formula  system  theory  remark  +4/+3 CTL referenced to the VBM of amorphous InGaZnO4 [eV]  +3/+2 CTL referenced to the VBM of amorphous InGaZnO4 [eV]  +2/+1 CTL referenced to the VBM of amorphous InGaZnO4 [eV]
V_O + NH complex near the a-SiO2/a-InGaZnO4 interface  3.3 Å into the amorphous InGaZnO4 from interface 1  r2SCAN  one site in one model; a metastable level in HSE06; the glass itself may hold the carrier; the passivant doesn't stay bonded at the defect; includes a wider rearrangement of the stack; an unsure charge correction; the same calculation in HSE06 missed its lab check  0.60  0.46  1.45